First-principles data

At the r2SCAN meta-GGA level, trigonal Ba$_{6}$Rh$_{2}$Pt (P$\bar{3}$1m) shows a plasma frequency of 2.11 eV, a rms Fermi velocity of 3.68 ×10⁵ m/s, a resistivity times mean free path of 42.7 ×10⁻¹⁶ Ω m², a lowest plasma frequency of 1.93 eV, a highest plasma frequency of 2.44 eV and a resistivity times mean free path along best axis of 32.2 ×10⁻¹⁶ Ω m².
According to r2SCAN meta-GGA, triclinic Pt$_{2}$Ag$_{2}$Au$_{5}$ (P$\bar{1}$) has a plasma frequency of 6.28 eV, a rms Fermi velocity of 8.61 ×10⁵ m/s, a resistivity times mean free path of 11.1 ×10⁻¹⁶ Ω m², a lowest plasma frequency of 5.85 eV, a highest plasma frequency of 6.51 eV and a resistivity times mean free path along best axis of 10.2 ×10⁻¹⁶ Ω m².
According to r2SCAN meta-GGA, Y3RhPt2InGe2 (Amm2) has a plasma frequency of 3.68 eV, a rms Fermi velocity of 4.97 ×10⁵ m/s, a resistivity times mean free path of 18.8 ×10⁻¹⁶ Ω m², a lowest plasma frequency of 2.30 eV, a highest plasma frequency of 4.89 eV and a resistivity times mean free path along best axis of 10.6 ×10⁻¹⁶ Ω m².
According to r2SCAN meta-GGA, orthorhombic SrAu$_{2}$ (Imma) has a plasma frequency of 4.68 eV, a rms Fermi velocity of 8.62 ×10⁵ m/s, a resistivity times mean free path of 20.0 ×10⁻¹⁶ Ω m², a lowest plasma frequency of 3.93 eV, a highest plasma frequency of 5.15 eV and a resistivity times mean free path along best axis of 16.6 ×10⁻¹⁶ Ω m².
At the r2SCAN meta-GGA level, tetragonal SrMg$_{2}$Ga$_{2}$ (I4/mmm) shows a plasma frequency of 5.13 eV, a rms Fermi velocity of 7.66 ×10⁵ m/s, a resistivity times mean free path of 14.8 ×10⁻¹⁶ Ω m², a lowest plasma frequency of 4.54 eV, a highest plasma frequency of 6.14 eV and a resistivity times mean free path along best axis of 10.8 ×10⁻¹⁶ Ω m².
According to r2SCAN meta-GGA, tetragonal Zr$_{2}$Pt$_{2}$Au (P4/mbm) has a plasma frequency of 4.24 eV, a rms Fermi velocity of 4.61 ×10⁵ m/s, a resistivity times mean free path of 13.6 ×10⁻¹⁶ Ω m², a lowest plasma frequency of 3.63 eV, a highest plasma frequency of 5.25 eV and a resistivity times mean free path along best axis of 10.2 ×10⁻¹⁶ Ω m².
At the r2SCAN meta-GGA level, tetragonal Nb$_{3}$Fe$_{2}$ (P4/mmm) shows a plasma frequency of 4.57 eV, a rms Fermi velocity of 3.92 ×10⁵ m/s, a resistivity times mean free path of 10.5 ×10⁻¹⁶ Ω m², a lowest plasma frequency of 3.43 eV, a highest plasma frequency of 5.05 eV and a resistivity times mean free path along best axis of 8.61 ×10⁻¹⁶ Ω m².
According to r2SCAN meta-GGA, cubic Sc$_{3}$GaO (Pm$\bar{3}$m) has a plasma frequency of 3.64 eV, a rms Fermi velocity of 3.75 ×10⁵ m/s and a resistivity times mean free path of 14.2 ×10⁻¹⁶ Ω m².
At the r2SCAN meta-GGA level, orthorhombic SrCaGa$_{4}$ (Immm) shows a plasma frequency of 3.94 eV, a rms Fermi velocity of 6.05 ×10⁵ m/s, a resistivity times mean free path of 20.5 ×10⁻¹⁶ Ω m², a lowest plasma frequency of 3.20 eV, a highest plasma frequency of 4.32 eV and a resistivity times mean free path along best axis of 17.4 ×10⁻¹⁶ Ω m².
According to r2SCAN+rVV10, monoclinic RbTlPSe$_{4}$ (P2$_{1}$/m) has a plasma frequency of 2.67 eV, a rms Fermi velocity of 3.59 ×10⁵ m/s, a resistivity times mean free path of 37.5 ×10⁻¹⁶ Ω m², a lowest plasma frequency of 0.40 eV, a highest plasma frequency of 4.55 eV and a resistivity times mean free path along best axis of 14.4 ×10⁻¹⁶ Ω m².
At the r2SCAN meta-GGA level, hexagonal Gd$_{2}$Zn$_{6}$Ge$_{3}$ (P$\bar{6}$2m) shows a plasma frequency of 1.88 eV, a rms Fermi velocity of 4.10 ×10⁵ m/s, a resistivity times mean free path of 61.2 ×10⁻¹⁶ Ω m², a lowest plasma frequency of 1.73 eV, a highest plasma frequency of 2.15 eV and a resistivity times mean free path along best axis of 50.4 ×10⁻¹⁶ Ω m².
At the r2SCAN meta-GGA level, orthorhombic LaMgGa$_{2}$ (Pnma) shows a plasma frequency of 3.31 eV, a rms Fermi velocity of 4.89 ×10⁵ m/s, a resistivity times mean free path of 23.7 ×10⁻¹⁶ Ω m², a lowest plasma frequency of 2.40 eV, a highest plasma frequency of 3.73 eV and a resistivity times mean free path along best axis of 19.5 ×10⁻¹⁶ Ω m².
At the r2SCAN meta-GGA level, tetragonal Co$_{2}$VIn (P4/mmm) shows a plasma frequency of 2.12 eV, a rms Fermi velocity of 2.06 ×10⁵ m/s, a resistivity times mean free path of 29.8 ×10⁻¹⁶ Ω m², a lowest plasma frequency of 1.35 eV, a highest plasma frequency of 2.41 eV and a resistivity times mean free path along best axis of 21.7 ×10⁻¹⁶ Ω m².
According to r2SCAN meta-GGA, hexagonal Zr$_{6}$Ga$_{2}$Al (P$\bar{6}$2m) has a plasma frequency of 1.81 eV, a rms Fermi velocity of 1.94 ×10⁵ m/s, a resistivity times mean free path of 32.0 ×10⁻¹⁶ Ω m², a lowest plasma frequency of 1.39 eV, a highest plasma frequency of 2.44 eV and a resistivity times mean free path along best axis of 19.7 ×10⁻¹⁶ Ω m².
At the r2SCAN meta-GGA level, tetragonal Nb$_{6}$MnRu (I4/mmm) shows a plasma frequency of 4.18 eV, a rms Fermi velocity of 4.25 ×10⁵ m/s, a resistivity times mean free path of 13.2 ×10⁻¹⁶ Ω m², a lowest plasma frequency of 2.89 eV, a highest plasma frequency of 4.69 eV and a resistivity times mean free path along best axis of 10.7 ×10⁻¹⁶ Ω m².
At the r2SCAN meta-GGA level, Ti6IrGe2 (P-62m) shows a plasma frequency of 2.36 eV, a rms Fermi velocity of 2.54 ×10⁵ m/s, a resistivity times mean free path of 25.1 ×10⁻¹⁶ Ω m², a lowest plasma frequency of 1.80 eV, a highest plasma frequency of 3.20 eV and a resistivity times mean free path along best axis of 16.1 ×10⁻¹⁶ Ω m².
At the r2SCAN meta-GGA level, monoclinic CeCoC$_{2}$ (Cc) shows a plasma frequency of 1.09 eV, a rms Fermi velocity of 0.95 ×10⁵ m/s, a resistivity times mean free path of 47.3 ×10⁻¹⁶ Ω m², a lowest plasma frequency of 0.95 eV, a highest plasma frequency of 1.20 eV and a resistivity times mean free path along best axis of 38.0 ×10⁻¹⁶ Ω m².
According to r2SCAN meta-GGA, tetragonal BaRhBN (P4/nmm) has a plasma frequency of 3.90 eV, a rms Fermi velocity of 3.95 ×10⁵ m/s, a resistivity times mean free path of 16.2 ×10⁻¹⁶ Ω m², a lowest plasma frequency of 0.73 eV, a highest plasma frequency of 4.75 eV and a resistivity times mean free path along best axis of 10.9 ×10⁻¹⁶ Ω m².
At the r2SCAN meta-GGA level, monoclinic Co$_{8}$Ni$_{3}$ (C2/m) shows a plasma frequency of 6.46 eV, a rms Fermi velocity of 4.78 ×10⁵ m/s, a resistivity times mean free path of 7.86 ×10⁻¹⁶ Ω m², a lowest plasma frequency of 6.36 eV, a highest plasma frequency of 6.56 eV and a resistivity times mean free path along best axis of 6.86 ×10⁻¹⁶ Ω m².
At the r2SCAN meta-GGA level, tetragonal Sc$_{4}$Mg (I4/m) shows a plasma frequency of 2.59 eV, a rms Fermi velocity of 2.73 ×10⁵ m/s, a resistivity times mean free path of 21.4 ×10⁻¹⁶ Ω m², a lowest plasma frequency of 2.45 eV, a highest plasma frequency of 2.85 eV and a resistivity times mean free path along best axis of 18.3 ×10⁻¹⁶ Ω m².
According to r2SCAN meta-GGA, Ca3Ni2Zn2P4 (P-3m1) has a plasma frequency of 3.34 eV, a rms Fermi velocity of 4.76 ×10⁵ m/s, a resistivity times mean free path of 25.0 ×10⁻¹⁶ Ω m², a lowest plasma frequency of 0.24 eV, a highest plasma frequency of 4.09 eV and a resistivity times mean free path along best axis of 16.7 ×10⁻¹⁶ Ω m².
According to r2SCAN meta-GGA, monoclinic Ba$_{2}$RhZn (P2$_{1}$/m) has a plasma frequency of 2.62 eV, a rms Fermi velocity of 4.22 ×10⁵ m/s, a resistivity times mean free path of 32.3 ×10⁻¹⁶ Ω m², a lowest plasma frequency of 2.19 eV, a highest plasma frequency of 2.85 eV and a resistivity times mean free path along best axis of 27.7 ×10⁻¹⁶ Ω m².
According to r2SCAN meta-GGA, tetragonal Sr$_{2}$Mg$_{4}$Au$_{3}$In (P$\bar{4}$m2) has a plasma frequency of 4.90 eV, a rms Fermi velocity of 6.60 ×10⁵ m/s, a resistivity times mean free path of 15.0 ×10⁻¹⁶ Ω m², a lowest plasma frequency of 3.18 eV, a highest plasma frequency of 5.56 eV and a resistivity times mean free path along best axis of 11.9 ×10⁻¹⁶ Ω m².
According to r2SCAN meta-GGA, La3CuAl3 (C2/m) has a plasma frequency of 2.44 eV, a rms Fermi velocity of 2.91 ×10⁵ m/s, a resistivity times mean free path of 26.3 ×10⁻¹⁶ Ω m², a lowest plasma frequency of 2.10 eV, a highest plasma frequency of 2.76 eV and a resistivity times mean free path along best axis of 22.9 ×10⁻¹⁶ Ω m².
At the r2SCAN meta-GGA level, tetragonal Ca$_{6}$Al$_{2}$N (I4/mmm) shows a plasma frequency of 3.42 eV, a rms Fermi velocity of 4.22 ×10⁵ m/s, a resistivity times mean free path of 20.3 ×10⁻¹⁶ Ω m², a lowest plasma frequency of 3.16 eV, a highest plasma frequency of 3.54 eV and a resistivity times mean free path along best axis of 18.6 ×10⁻¹⁶ Ω m².
According to r2SCAN meta-GGA, rhombohedral SrAu$_{5}$ (R32) has a plasma frequency of 4.55 eV, a rms Fermi velocity of 8.24 ×10⁵ m/s, a resistivity times mean free path of 20.2 ×10⁻¹⁶ Ω m², a lowest plasma frequency of 4.14 eV, a highest plasma frequency of 5.27 eV and a resistivity times mean free path along best axis of 15.3 ×10⁻¹⁶ Ω m².
At the r2SCAN+rVV10 level, Sr3Ag2Sb4 (C2/m) shows a plasma frequency of 1.06 eV, a rms Fermi velocity of 4.42 ×10⁵ m/s, a resistivity times mean free path of 215 ×10⁻¹⁶ Ω m², a lowest plasma frequency of 0.29 eV, a highest plasma frequency of 1.42 eV and a resistivity times mean free path along best axis of 143 ×10⁻¹⁶ Ω m².
According to r2SCAN meta-GGA, hexagonal CaRh$_{6}$Sb$_{3}$As (P$\bar{6}$m2) has a plasma frequency of 3.12 eV, a rms Fermi velocity of 3.46 ×10⁵ m/s, a resistivity times mean free path of 19.3 ×10⁻¹⁶ Ω m², a lowest plasma frequency of 3.05 eV, a highest plasma frequency of 3.16 eV and a resistivity times mean free path along best axis of 19.1 ×10⁻¹⁶ Ω m².
According to r2SCAN meta-GGA, tetragonal Ti$_{2}$VZnC (P4/mmm) has a plasma frequency of 1.81 eV, a rms Fermi velocity of 1.67 ×10⁵ m/s, a resistivity times mean free path of 28.1 ×10⁻¹⁶ Ω m², a lowest plasma frequency of 1.73 eV, a highest plasma frequency of 1.85 eV and a resistivity times mean free path along best axis of 25.8 ×10⁻¹⁶ Ω m².
At the r2SCAN meta-GGA level, hexagonal La$_{10}$Sn$_{3}$Ge$_{3}$ (P$\bar{6}$2m) shows a plasma frequency of 1.55 eV, a rms Fermi velocity of 2.10 ×10⁵ m/s, a resistivity times mean free path of 48.0 ×10⁻¹⁶ Ω m², a lowest plasma frequency of 1.54 eV, a highest plasma frequency of 1.57 eV and a resistivity times mean free path along best axis of 44.1 ×10⁻¹⁶ Ω m².
According to r2SCAN meta-GGA, cubic ZrAu$_{2}$Zn (Fm$\bar{3}$m) has a plasma frequency of 5.67 eV, a rms Fermi velocity of 7.75 ×10⁵ m/s and a resistivity times mean free path of 12.3 ×10⁻¹⁶ Ω m².
According to r2SCAN meta-GGA, tetragonal Sc$_{2}$MgAg$_{3}$ (P4/mmm) has a plasma frequency of 5.15 eV, a rms Fermi velocity of 5.38 ×10⁵ m/s, a resistivity times mean free path of 11.0 ×10⁻¹⁶ Ω m², a lowest plasma frequency of 5.14 eV, a highest plasma frequency of 5.16 eV and a resistivity times mean free path along best axis of 10.8 ×10⁻¹⁶ Ω m².